DFT results

compound	symmetry	functional	result
rhombohedral potassium magnesium vanadate (KMgVO4)	#148	r²SCAN	mean Bader charge (K) 0.87 e; mean Bader charge (Mg) 1.77 e; mean Bader charge (V) 2.26 e; mean Bader charge (O) -1.22 e
Hf2MnGa	P4/mmm	r²SCAN	mean interband ε2 from 800 to 2500 nm 18
tetragonal ZnInSb2	#122	r2SCAN+rVV10	states at Fermi level with spin-orbit coupling 0.51 per eV per atom
monoclinic InSbTe2	#11	r2SCAN+rVV10	mean Bader basin volume (In) 25.5 Å³; mean Bader basin volume (Sb) 27.9 Å³; mean Bader basin volume (Te) 35.9 Å³
RbCrVI6	P312	r2SCAN+U+rVV10	mean Bader charge (Rb) 0.84 e; mean Bader charge (Cr) 1.27 e; mean Bader charge (V) 1.24 e; mean Bader charge (I) -0.56 e
SmNiSi3	Cmmm	r²SCAN	volume 16.7 Å³/atom
orthorhombic Ce2Si7	#65	r²SCAN	unscreened plasma energy of free electrons 3.97 eV; least unscreened plasma energy over polarisations 3.62 eV; lowest plasmon 16.42 eV; plasmonic quality −ε1/ε2 at 633 nm 0.17; sunlight absorbed by an opaque piece 33 %; daylight through a 10 nm film 12 %
hexagonal Y4SnC2Bi	#187	r²SCAN	colour CIELAB (L*) 77; colour CIELAB (a*) 2; colour CIELAB (b*) 8; colour CIELAB (C*) 8
Na2BaPuCl8	P2/m	r2SCAN+rVV10	site moments (Pu) 3.98 μB
orthorhombic Pb2PdO6	#58	r²SCAN	electron effective mass 0.37 m_e
triclinic Mn(PO4)(OH)	#2	r2SCAN+U	magnetisation 0.44 T
orthorhombic Sr2PdAg3	#25	r²SCAN	mean Bader basin volume (Sr) 20.1 Å³; mean Bader basin volume (Pd) 28.7 Å³; mean Bader basin volume (Ag) 28.6 Å³